At the r2SCAN level, Hf2Al3C4 (P63/mmc) shows an elastic shear modulus of 169 GPa, a Young's modulus E of 398 GPa, a Poisson coefficient of 0.18, a mass density of 7.65 g/cm3, a bulk modulus (K) of 206 GPa and a Ranganathan–Ostoja-Starzewski anisotropy index of 0.04.

At the r²SCAN+rVV10 level, monoclinic AuBiAgSe3 (No. 11) shows a N(E_F) of 0.48 per eV per atom.